DFT results

| crystal | space group | theory | remark | result |
|---|---|---|---|---|
| cubic SnZrBa₂O₆ | Fm3̄m | DFT-PBEsol | without LO-TO splitting | maximum zone-center phonon frequency (no LO-TO splitting) 771 cm⁻¹ |
| trigonal Pd₂LaCaSb₂ | P3̄m1 | DFT-r2SCAN | - | bulk elastic modulus 71 GPa |